First-principles data

Q: What does PW91 give for the (100) surface of Rh2CoNi2Al5 (space group C2/m) (11.7 Å film) (remark: doubtful: it includes the strain energy of another functional's geometry)?
A: The surface formation energy is 1.88 J m-2.

Task: estimate the LDA result for a (10-10) slab of MgS (magnesium sulfide) (space group P63mc, hexagonal) (t_film = 6.9 Å).
Answer: surface formation energy 0.71 J m-2

Task: estimate the SevenNet-l3i5 (machine-learned potential) result for the (010) surface of CdHgZnTe3 (space group Imm2) (4.5 Å film).
Answer: surface formation energy 0.11 J m-2

Q: What does LDA give for the (110) surface of Pb2SSe (space group P2/m) (11.0 Å film) (remark: doubtful: it includes the strain energy of another functional's geometry)?
A: The surface formation energy is 0.67 J m-2.

Task: estimate the EAM (force field) result for the (100) surface of CuAl6 (space group C2/m) (4.4 Å film).
Answer: surface formation energy 1.14 J m-2

Task: estimate the WC result for a (010) slab of PdS2 (palladium disulfide) (space group Pbca, orthorhombic) (t_film = 8.4 Å).
Answer: surface formation energy 0.70 J m-2

Task: estimate the r2SCAN result for the (11-20) surface of TaMoCN (space group P-6m2) (5.4 Å film).
Answer: surface formation energy 1.12 J m-2

Task: estimate the r2SCAN result for an AlScPAs(100) slab (space group Pmn21, orthorhombic) (t_film = 8.2 Å) (remark: doubtful: it includes the strain energy of another functional's geometry).
Answer: surface formation energy 0.55 J m-2

Task: estimate the PBEsol result for a C11b AlCr2(110) slab (space group I4/mmm, tetragonal) (t_film = 10.3 Å) (remark: doubtful).
Answer: surface formation energy 2.59 J m-2

Q: What does PET-OMAD-S (machine-learned potential) give for a layered perovskite TiLaLiO4(100) slab (t_film = 9.4 Å)?
A: The surface formation energy is 0.70 J m-2.

Task: estimate the LDA result for the (001) surface of Nb (space group Im-3m) (4.9 Å film).
Answer: surface formation energy 2.58 J m-2
Experimentally, Nb (Im-3m) has a mean surface energy of 2.1 J/m² (high temperature, printed temperature unit doubtful).

Task: estimate the PET-OMAD-S (machine-learned potential) result for the (110) surface of RuCuAl2 (space group P4/mmm) (8.7 Å film).
Answer: surface formation energy 1.84 J m-2

Q: What does PET-OMAD-S (machine-learned potential) give for a GeAlAsSe(110) slab (space group P4/mmm, tetragonal) (t_film = 8.2 Å)?
A: The surface formation energy is 0.38 J m-2.

Q: What does PBEsol give for a ZrCo2Si2(100) slab (space group I4/mmm, tetragonal) (t_film = 3.7 Å)?
A: The surface formation energy is 2.67 J m-2.

Task: estimate the PET-OMAD-S (machine-learned potential) result for an InAu(110) slab (space group P4/mmm, tetragonal) (t_film = 7.8 Å).
Answer: surface formation energy 0.47 J m-2

Task: estimate the rev-vdW-DF2 result for a Nb4N5(001) slab (space group I4/m, tetragonal) (t_film = 6.4 Å) (remark: doubtful: it includes the strain energy of another functional's geometry).
Answer: surface formation energy 1.52 J m-2